DFT results

We ran r2SCAN meta-GGA on LiTiWSbO8 [P-421m] and found that its hole self-trapping energy is 0.28 eV and its hole polaron level above the VBM is 1.30 eV.
When LiMgZn₁₂AlGeF₃₂ [#1] is calculated with r2SCAN+rVV10, the hole self-trapping energy is 1.74 eV and the hole polaron level above the VBM is 3.35 eV.
We ran r2SCAN meta-GGA on potassium metagallate [#61] and found that its hole self-trapping energy is 0.78 eV and its hole polaron level above the VBM is 1.97 eV.
We ran r2SCAN+rVV10 on Sm(SeO₄)(OH) [#2] and found that its hole self-trapping energy is 1.16 eV and its hole polaron level above the VBM is 2.54 eV.